Computed values

We ran r²SCAN on SnNiCuAg [No. 6] (2/2 superlattice) and found that its density of states within about 0.4 eV of the Fermi level is 0.413 states/eV per atom. We ran PBE on RuPd [P-3m1] (3 + 3 superlattice) and found that its density of states within about 0.4 eV of the Fermi level is 1.228 states/eV per atom, its Drude plasma energy (mean over directions) is 6.042 eV, its Drude plasma energy (in the basal plane) is 6.740 eV, its Drude plasma energy (along c) is 4.318 eV, its resistivity times mean free path, ρλ (mean over directions) is 6.170 10⁻¹⁶ Ω m² and its resistivity times mean free path, ρλ (in the basal plane) is 5.001 10⁻¹⁶ Ω m². When Al<sub>2</sub>YGe<sub>2</sub> [No. 164] is calculated with PBEsol, the density of states within about 0.4 eV of the Fermi level is 0.293 states/eV per atom. We ran LDA on Ba2TaSnO6 [P4/mmm] and found that its density of states within about 0.4 eV of the Fermi level is 0.152 states/eV per atom. We ran r²SCAN on Cu<sub>2</sub>AgNi [No. 123] (remark: doubtful) and found that its density of states within about 0.4 eV of the Fermi level is 0.535 states/eV per atom. When MoReW<sub>6</sub> [No. 10] (2/2 superlattice) is calculated with revPBE, the density of states within about 0.4 eV of the Fermi level is 0.602 states/eV per atom. When NbTa<sub>2</sub>CN<sub>2</sub> [No. 38] is calculated with r²SCAN, the density of states within about 0.4 eV of the Fermi level is 0.229 states/eV per atom. When Y2MnNiCo2 [Pmma] (1 + 1 superlattice) is calculated with PBEsol, the density of states within about 0.4 eV of the Fermi level is 1.088 states/eV per atom, the spin polarisation near the Fermi level is -12.83 % and the largest spin moment on one atom is 2.112 μB. When WMoP2SbAs [Pm] (2 + 2 superlattice) is calculated with r²SCAN, the density of states within about 0.4 eV of the Fermi level is 0.328 states/eV per atom. We ran rSCAN on MnP-type palladium monosilicide (remark: doubtful: the average over energy may be far from the value at the Fermi level itself, and can even change the other way) and found that its density of states within about 0.4 eV of the Fermi level is 0.246 states/eV per atom. We ran WC on Ni2Pd2SiGe3 [Pm] (2 + 2 superlattice) and found that its density of states within about 0.4 eV of the Fermi level is 0.315 states/eV per atom. We ran PBEsol on NbMoSe4 [P-6m2] and found that its density of states within about 0.4 eV of the Fermi level is 0.391 states/eV per atom. When Ni<sub>2</sub>SeS [No. 187] (1/1 superlattice) is calculated with r2SCAN+rVV10, the density of states within about 0.4 eV of the Fermi level is 0.704 states/eV per atom. When ZrHfSeTe<sub>3</sub> [No. 156] (2/2 superlattice) is calculated with PBE+D3(BJ), the density of states within about 0.4 eV of the Fermi level is 0.296 states/eV per atom. We ran PBE on Ba3SrBiSb [Imm2] (1 + 1 superlattice) and found that its density of states within about 0.4 eV of the Fermi level is 0.527 states/eV per atom. We ran r²SCAN on NiCoFe [No. 25] (1/1 superlattice) and found that its density of states within about 0.4 eV of the Fermi level is 0.752 states/eV per atom, its spin polarisation near the Fermi level is -65.22 % and its largest spin moment on one atom is 2.818 μB.